Computed values

monoclinic Ti3TaN (C2/m, No. 12) by DFT-r2SCAN → Fermi-level DOS including spin-orbit effects 0.64 per eV per atom, cohesion energy calculated with SO coupling 6.05 eV/atom